Calculated properties

formula, symmetry, functional, result
trigonal Hf₂Cu₄ZnAl, P-3m1, r2SCAN, G-modulus 71.0 GPa; Young modulus 183 GPa; Poisson's ratio ν 0.29; mass per unit volume 9.82 g/cm³; bulk modulus (K) 144 GPa; universal anisotropy index A^U 0.07
monoclinic MgCr₃O₉, Cc, r2SCAN+U, T_ord (mean field) 175 K; Weiss temperature -128 K; magnon bandwidth 55 meV; maximum magnon velocity 16 km/s; lowest magnon velocity 3.6 km/s
tetragonal La₂TiPdAs₂O₂, P-4m2, r2SCAN, DOS effective mass md* of the conduction band 10 m0; effective density of states at the conduction band edge at 300 K 8.2e+20 per cm³; spacing of the two lowest CBs 0.00 eV; mh* 0.76 m0; hole DOS mass mdh 2.7 m0; effective density of states for holes at T = 300 K 1.1e+20 per cm³
beta-NaVO(PO₄), -, r2SCAN+U, net magnetic moment μ 0.00 μB per atom